First-principles data

Q: What does r2SCAN give for Zn at the Σ11 (332)[1-10] symmetric tilt grain boundary in bcc Mo (one solute atom per 0.93 nm²) (remark: this method missed its lab check)?
A: The energy change on moving the solute from a substitutional site in bulk Mo to the most stable segregation site is -0.66 eV.